C on the O site near the a-SiO2/a-InGaZnO4 heterointerface (interface model 2), within non-crystalline InGaZnO4, 6.6 Å from interface no. 1 by DFT-r2SCAN (remark: one site in one model; one charge is only metastable; the glass itself may hold the carrier; includes a wider rearrangement of the stack; the same calculation in HSE06 missed its lab check) => +2/+1 trap level above the valence band edge of amorphous InGaZnO4 1.70 eV, 0/-1 trap level above the valence band edge of amorphous InGaZnO4 1.61 eV
KHg2-type Al2Sr, at the r2SCAN equilibrium geometry, lattice constants ordered a < c < b by DFT-HSE06 => ballistic conductance per unit area across the (111) plane 0.141 ×10¹⁵ S/m²
two-atom system of uncharged Zr and Cs in free space, different orbitals for different spins, lowest state found by scalar-relativistic PBE0 (remark: unlike r2SCAN's) => net number of unpaired spins at a separation of 0.45 Å 3, net number of unpaired spins at a separation of 1.5 Å 3, net number of unpaired spins at a separation of 1.6 Å 3, net number of unpaired spins at a separation of 2.6 Å 3, net number of unpaired spins at a separation of 2.8 Å 3
wz-GaN:Sr,Hf with 4.17% Sr and 4.17% Hf as percentages of all cation sites, fully relaxed, single Ga44Sr2Hf2N48 SQS, single domain by DFT-r2SCAN (remark: not checked against measurements) => e33 0.90 C m⁻², e31 -0.41 C m⁻², e15 -0.29 C m⁻², effective e31 of a clamped film -0.68 C m⁻²
4H-SiC (space group P6_3mc), O_{C}-O_{C} complex, 4H polytype, charge +1, spin 1/2, on the hexagonal site of C and the hexagonal site of C, about C1 symmetry, nucleus: Si with 4 C at 1.87 to 1.88 Å, 3.01 Å from the atom with the most spin by DD-PBE0 on HSE06 geometries (remark: this charge is never the stable one) => Voronoi spin population of the atom 0.029 electrons
N on O's site in amorphous In-Ga-Zn oxide (In:Ga:Zn = 5:1:6), at an O site originally bonded to In at 1.99 Å, In at 2.19 Å, In at 2.20 Å, In at 2.24 Å by DFT-r2SCAN (remark: a learned potential made the glass; not checked against measurements, and a related check on crystals missed; a single hole may be bound too weakly; one site in one model) => effective electron–electron correlation energy U -0.40 eV
InGaZnO4 (space group P2/m), Tc substituting for Ga, Ga and Zn ordered in rows, charge +2, spin 1, about Cs symmetry, nucleus: Ga with 4 O at 1.85 to 1.90 Å, 3.26 Å from the atom with the most spin by DFT-HSE06 (remark: the isotropic part lacks core polarization) => ⁶⁹Ga isotropic hyperfine coupling 22.7 MHz, Ga-69 dipolar hyperfine constant A_dip (A∥ = A_iso + 2A_dip) 1.49 MHz
single Sr atom on freestanding monolayer 1H-TaS2 with a V_Ta defect by r²SCAN+rVV10 on rev-vdW-DF2 geometries (remark: this method missed its lab check; the highest hop lies on one face, not in the crossing; noisy, as this method makes the sheet falsely magnetic) => relative energy of the permeation transition state (reference: isolated atom) -4.63 eV, ETS for penetration vs. adatom on the pristine sheet 0.36 eV